Computed values

Q: What does rev-vdW-DF2 give for an ordered monolayer of the phosphonic acid C10H6F17O3P (R-PO(OH)2 → RPO3H* + H*, R = 1H,1H,2H,2H-perfluorodecyl, H* on a surface anion) on bare tetragonal SrTiO3(001), SrO-ended (1.65 × 10¹⁴ molecules/cm², 1 per cell) (remark: this kind of calculation missed its lab check; such changes were mostly too negative; protons moved, so the layer isn't quite the equation's product)?
A: The ΔWF upon coating (vacuum-level offset, band bending not included) is 2.16 eV.